Compound  Case  Theory  Remark  B 1s core-level binding energy relative to EF (calibrated against one experimental peak) [eV]
clean W(110)  B atom (in BH2; bonded to 2 H, and to 4 W of the surface) of the adsorbed product of the step BH3 → BH2* + H*, adsorbed at an areal density of 0.88/nm²  PBEsol ΔSCF on r²SCAN+rVV10 geometries  its lab check passed, but had no case like this; the product may have lower forms  188.58
bare TiN(100)  B atom (bonded to 3 C, and to N of the surface) of intact adsorbed BMe3, coverage 0.86 per nm²  RPBE ΔSCF on r²SCAN+rVV10 geometries  its lab check passed, but had no case like this; the hole is probably overscreened in this small cell  190.35